{"formula": "Hf3Pt2CuInSn2", "sg": "P3m1", "xc": "r2SCAN", "density [g/cm³]": 11.93, "energy above competing phases [meV/atom]": 17, "cohesive energy [eV/atom]": 5.60}
{"formula": "Ba3Ga3PaGe2O14", "sg": "P321", "xc": "r2SCAN", "density [g/cm³]": 5.70, "energy above competing phases [meV/atom]": -5, "cohesive energy [eV/atom]": 5.65}
{"formula": "LiHg10MoSe4S8", "sg": "P1", "xc": "r2SCAN+rVV10", "density [g/cm³]": 7.12, "energy above competing phases [meV/atom]": 149, "cohesive energy [eV/atom]": 2.37, "states at Fermi level [per eV per atom]": 0.13}
{"formula": "Li4CdGe2TeS6", "sg": "Cc", "xc": "r2SCAN+rVV10", "density [g/cm³]": 3.27, "energy above competing phases [meV/atom]": 14, "cohesive energy [eV/atom]": 3.58}
{"formula": "double perovskite Sr2MgWO6", "sg": "I4/m", "xc": "r2SCAN+rVV10", "density [g/cm³]": 6.51, "energy above competing phases [meV/atom]": -59, "cohesive energy [eV/atom]": 6.19}
{"formula": "InGaN2", "sg": "I-42d", "xc": "r2SCAN", "density [g/cm³]": 6.62, "cohesive energy [eV/atom]": 4.05}
{"formula": "Ir2Zn2B", "sg": "Immm", "xc": "BEEF-vdW", "density [g/cm³]": 12.61, "energy above competing phases [meV/atom]": 15, "states at Fermi level [per eV per atom]": 0.22}
{"formula": "Bi4TeSe5", "sg": "P-3m1", "xc": "r2SCAN+rVV10", "density [g/cm³]": 7.39, "energy above competing phases [meV/atom]": 27, "cohesive energy [eV/atom]": 3.01}